Calculated properties

According to HSE06 ΔSCF on r2SCAN+rVV10 geometries, an F atom (bonded to S, and to Hf of the surface) of intact adsorbed SF6 on hydroxylated monoclinic HfO2(-111), with 2.3 terminal OH and 2.3 bridging OH per nm² (coverage 0.76 per nm²) (remark: not checked against measurements; less sure, as electrons probably drifted into a level that the hole pulls down) has a F 1s binding energy shift relative to F bonded to S in gas-phase SF6 of -1.01 eV.
At the r2SCAN+rVV10 level, the reaction O-H* + Ru(C6H6)(chd) → O-Ru(C6H6)(chd·H)* (Ru(C6H6)(chd) = (benzene)(1,3-cyclohexadiene)ruthenium) at a full inhibitor layer of (dimethylamino)trimethylsilane (bound by SiMe3(NMe2) + H* → SiC3H9* + C2H7N; 0.7 per nm²) on SiOCH, modeled as methylated amorphous SiO2 with 2.8 Si-CH3 and 1.4 OH per nm² (slab cell with a surface area of 1.45 nm²) (remark: one patch of a glass that a learned potential made; the slab may have a lower form) shows a d(H–C) of the reacting pair at the TS of 1.47 angstrom, a d(Ru–O) of the reacting pair at the TS of 2.18 angstrom, a d(O–H) of the reacting pair at the TS of 1.15 angstrom and a d(Ru–C) of the reacting pair at the TS of 3.40 angstrom.